Simulation summary

Al3 Ga3 N5 P1 (space group Pm), neutral Ga vacancy (site 2 of 3), supercell of 24 atoms by PBEsol (remark: doubtful) -> net magnetic moment of the simulation cell (spin only) 0.476 μ_B, highest spin moment of any atom 0.230 μ_B
Hf3 S8 V1 (space group P2/m), neutral S vacancy (site 2 of 4), supercell of 24 atoms by r²SCAN+D3(BJ) -> mean outward relaxation of the nearest neighbours around the defect 0.055 Å, displacement d$_{max}$ of the most displaced host atom 0.060 Å
Ge3 O4 (space group Pbam), (010) surface, 16.7 Å slab by PBEsol -> valence band maximum below the vacuum level 5.85 eV
Ca1 N6 Zr5, (010) thin film, approximately 15 Å thick, {110} in cubic notation, with carbon replacing the outermost nitrogen by PBEsol -> WF 3.88 eV
Hf4 In1 Mg1 N2 (space group P$\bar{6}$m2) by MVS -> theoretical electronic band gap 0.00 eV
ScAgTe2 (space group P-3m1) by SCAN+rVV10 -> volume per atom 25.8 Å^3/atom
BaSrZrTaO6 (space group F-43m) by MACE-MPA-0 (machine-learned potential) -> incompressibility 152 GPa
Ga3Al2N2P3 (space group I-4m2), neutral Li interstitial, 50-atom cell, from the pure elements by PET-MAD-S 1.6 (machine-learned potential) -> defect formation enthalpy ΔH$_f$ -0.56 eV